Calculated properties

## Sc2S3 (Fddd), Pd dopant on a Sc site (PdSc)
the study of a defect (r²SCAN, against HSE06's band edges) results
defect formation energy for a midgap Fermi level, minimized over the allowed atomic chemical potentials: 1.11 eV
formation energy of the defect on its preferred site (Fermi level at midgap, most favourable chemical potentials): 1.11 eV

## ordered GaAs0.75P0.25 (P-43m), C dopant on an As site (CAs)
the study of a defect (r²SCAN, against HSE06's band edges) results
defect formation energy for a midgap Fermi level, minimized over the allowed atomic chemical potentials: 1.30 eV

## rhombohedral Al4C3 (R-3m), B dopant on a C site (BC)
the study of a defect (r²SCAN+rVV10, against HSE06's band edges) results
defect formation energy for a midgap Fermi level, minimized over the allowed atomic chemical potentials: 0.10 eV

## WSe2 (P6_3/mmc), C in an interstitial position (C_i)
the study of a defect (r²SCAN+rVV10, against HSE06's band edges) results
defect formation energy for a midgap Fermi level, minimized over the allowed atomic chemical potentials: 3.50 eV
midgap interstitial formation energy E_form relative to the elemental phase: 3.50 eV

## Si2ON2 (Cmc21), interstitial C
the study of a defect (r²SCAN, against HSE06's band edges) results
defect formation energy for a midgap Fermi level, minimized over the allowed atomic chemical potentials: 4.73 eV
midgap interstitial formation energy E_form relative to the elemental phase: 4.73 eV

## perovskite CaTiO3 (Pnma), Bi dopant on a Ti site (BiTi)
the study of a defect (r²SCAN, against HSE06's band edges) results
defect formation energy for a midgap Fermi level, minimized over the allowed atomic chemical potentials: 1.00 eV
formation energy of the defect on its preferred site (Fermi level at midgap, most favourable chemical potentials): 1.00 eV

## stannite Cu2ZnSnS4, Cu self-interstitial (Cu_i)
the study of a defect (r²SCAN, against HSE06's band edges) results
defect formation energy for a midgap Fermi level, minimized over the allowed atomic chemical potentials: 1.18 eV
midgap interstitial formation energy E_form relative to the elemental phase: 1.18 eV

## CdSb2 (I4_122), Cl in an interstitial position (Cl_i)
the study of a defect (r²SCAN+rVV10, against HSE06's band edges) results
defect formation energy for a midgap Fermi level, minimized over the allowed atomic chemical potentials: 0.96 eV
midgap interstitial formation energy E_form relative to the elemental phase: -1.11 eV

## Al2Si2O7 (C2/c), Ni in an interstitial position (Ni_i)
the study of a defect (r²SCAN, against HSE06's band edges) results
defect formation energy for a midgap Fermi level, minimized over the allowed atomic chemical potentials: 2.63 eV
midgap interstitial formation energy E_form relative to the elemental phase: 2.63 eV

## wolframite InTaO4 (P2/c), interstitial Co
the study of a defect (r²SCAN, against HSE06's band edges) results
defect formation energy for a midgap Fermi level, minimized over the allowed atomic chemical potentials: 0.78 eV
midgap interstitial formation energy E_form relative to the elemental phase: 0.78 eV

## MgCdSn2As4 (I-4), Cu on Cd's site
the study of a defect (r²SCAN+rVV10, against HSE06's band edges) results
defect formation energy for a midgap Fermi level, minimized over the allowed atomic chemical potentials: 0.57 eV
formation energy of the defect on its preferred site (Fermi level at midgap, most favourable chemical potentials): 0.57 eV

## ordered In0.875Al0.125As (F-43m), Cr dopant on an Al site (CrAl)
the study of a defect (r²SCAN+rVV10, against HSE06's band edges) results
defect formation energy for a midgap Fermi level, minimized over the allowed atomic chemical potentials: 1.29 eV
formation energy of the defect on its preferred site (Fermi level at midgap, most favourable chemical potentials): 1.29 eV